First-principles data

formula	space group	theory	bulk modulus [GPa]	experiment
Mg3HgTe2Se2	Cmm2	MACE-MPA-0 (machine-learned potential)	37	-
Al2GaInP4	Amm2	PET-OMAD-S (machine-learned potential)	77	-
NiPd3Fe2	C2/m	PET-OMat-S (machine-learned potential)	88	-
Rh2MgO6	P-31m	MACE-MPA-0 (machine-learned potential)	113	-
NbPt2	I4/mmm	HSE06 hybrid DFT	263	-
CsCl-type cesium iodide	-	DFT-LDA	17	bulk modulus = 12.4 GPa (298 K, adiabatic)
Al5CuMoNb	Pmm2	MACE-MPA-0 (machine-learned potential)	155	-
Ir2HfB2	I4/mmm	HSE06 hybrid DFT	293	-
TlMgGaI2Br4	C2	PET-OMAD-S+D3(BJ) (machine-learned potential)	23	-
silver indium telluride	I-42m	PET-MAD-S 1.6+D3(BJ) (machine-learned potential)	20	AgInTe2 (chalcopyrite, I-42d): bulk modulus = 29.6 GPa
TlLiSSe	I2_12_12_1	MACE-MPA-0 (machine-learned potential)	27	-
zirconium carbosulfide	R3m	GGA-PBEsol	180	Zr2CS (MAX phase, P63/mmc): bulk modulus = 186 GPa
HfK2H6	P-62m	BLYP	35	-
Pb6S2Te3Se	Cm	PET-OMat-S (machine-learned potential)	33	-
BiSnInAu3	R3	HSE06 hybrid DFT	78	-
AlGa3PSb3	Amm2	PET-OMat-S (machine-learned potential)	49	-